Simulation summary

Task: estimate the DFT-HSE06 result for Sc3PtZn3Si2 (P-62m, hexagonal).
Answer: average DOS within approximately ±0.2 eV of the Fermi level 0.283 states/eV per atom

Q: What does DFT (LDA) give for the (11-20) surface of SrPtAl2 (R-3m) (10.8 Å film) (remark: doubtful)?
A: The average DOS within approximately ±0.2 eV of the Fermi level is 0.662 states/eV per atom.